Simulation summary

r²SCAN gives a near-interfacial Ge DB with three back bonds to Si in a stack of SiO₂ on strain-relaxed (001) Si₀.₇₅Ge₀.₂₅ (at a depth of 0.6 Å in the Si₀.₇₅Ge₀.₂₅ from interface 2) (remark: one site in one model; the same calculation in HSE06 failed its lab check on Si and SiC) an ε(0/-1) − E_VBM, Si₀.₇₅Ge₀.₂₅ of 0.06 eV.